reaction of adsorbed cyclo[C(C(C)(CH<sub>3</sub>))CCC(CH<sub>2</sub>)CHCH] with adsorbed O to adsorbed cyclo[C(C(C)(CH<sub>3</sub>))CCC(CH)CHCH] and OH on Ru(0001) | optB88-vdW//rev-vdW-DF2 (remark: the same calculation in rev-vdW-DF2 missed its lab check) | activation energy relative to the separately adsorbed reactants: 1.64 eV
the reaction CHCHCHCHCO* + O* → CCHCHCHCO* + OH* on Rh(111) | rev-vdW-DF2 (remark: this method missed its lab check) | activation energy relative to the separately adsorbed reactants: 1.50 eV
the reaction Ir(CH2CHCH2)* + O* → Ir* + CH2CH(CH2)O* on Ir(111) | optB88-vdW//rev-vdW-DF2 (remark: the same calculation in rev-vdW-DF2 missed its lab check; the saddle is only one stage's, and another may be higher; DFT didn't follow the whole path) | activation energy relative to the separately adsorbed reactants: 1.67 eV
conversion of adsorbed CH<sub>3</sub>CH<sub>2</sub>OH and adsorbed fluorine into adsorbed CH<sub>3</sub>CH<sub>2</sub>O and adsorbed HF on Mo(110) | optB88-vdW//rev-vdW-DF2 (remark: the same calculation in rev-vdW-DF2 missed its lab check; a lower minimum lies just before the saddle) | activation energy relative to the separately adsorbed reactants: 0.42 eV